Computed values

Cu₂HgSiSe₃S (space group #8), at 300 K by r²SCAN -> cutoff frequency for 50% of the phonon heat transport in 100 nm grains 34 cm^-1, cutoff frequency for 90% of the phonon heat transport in 100 nm grains 88 cm^-1